We ran DFT (PBEsol) on MoReS2Te2 (space group Imm2) (-1% biaxial strain in the (010) plane) and found that its density of states within about 0.4 eV of the Fermi level is 0.375 states/eV per atom, its energy relative to the unstrained cell is 1.805 meV/atom and its mean in-plane stress, positive in tension is -1.377 GPa.
We ran DFT (PBE) on a sheet of AlB3N2P2 (+3% biaxial strain in its plane) (remark: doubtful) and found that its ionization potential is 5.6 eV.
When cubic ZrV2 (space group Fd-3m) (at the lattice parameters of ZrFe2) is calculated with DFT (PBEsol), the Poisson's ratio (Hill average) is 0.426, the longitudinal speed of sound in a polycrystal is 6.236 km/s, the transverse speed of sound in a polycrystal is 2.237 km/s and the elastic Debye temperature is 315.3 K. In the lab, unstrained ZrV2 (Laves phase, Fd-3m) shows a Debye temperature of 219 K (calorimetric).
When Ce2SnO6 (space group P-3m1) is calculated with MACE-MPA-0+D3(BJ) (machine-learned potential), the bulk modulus is 184 GPa.